Computed values

Formula & Space group & Functional & Result \\
\hline
Zr4Rh3Pd & Pm & r2SCAN & absorptive part of the interband relative permittivity at 0.5 eV 62; absorptive part of the interband relative permittivity at 0.75 eV 46; absorptive part of the interband relative permittivity at 1 eV 36; absorptive part of the interband relative permittivity at 1.25 eV 26; absorptive part of the interband relative permittivity at 1.5 eV 24; absorptive part of the interband relative permittivity at 2 eV 20 \\
RaGd$_2$CoO$_5$ & Immm, #71 & HSE06 & theoretical minimum direct band gap 3.46 eV; theoretical band gap including spin-orbit coupling 3.47 eV \\